Calculated properties

When vacancy-mediated rhodium diffusion in niobium disilicide in P6_222, no. 180 (replacing niobium, with a niobium-site vacancy as its partner) is calculated with r²SCAN (remark: not checked against measurements), the solute–vacancy binding enthalpy at 0 K (positive when the pair is bound) is 0.37 eV. We ran LAK on r2SCAN geometries on an O atom (of a hydroxyl; neighbours Ga at 2.03 Å (which has 4 O), Ga at 2.10 Å (5 O), Zn at 2.36 Å (5 O); H at 0.981 Å; 0.98 Å from the defect) at interstitial H (charge +1; as a hydroxyl; nearest metals Ga at 2.4 Å, Ga at 2.4 Å, Ga at 2.5 Å, Ga at 2.9 Å and Zn at 3.1 Å) in gallium zinc oxide (amorphous, 5 Ga per 1 Zn) (remark: such values missed their lab check; a learned potential made the glass) and found that its ¹⁷O QCC (C_Q) is 7.09 MHz and its EFG tensor asymmetry is 0.53.